DFT results

Task: estimate the PBE0 result for Cs6CuAgO2 [P-6m2] (remark: doubtful: it includes the strain energy of another functional's geometry).
Answer: energy of mixing from Cs3AgO and Cs3CuO in the P63/mmc structure 0.138 meV/atom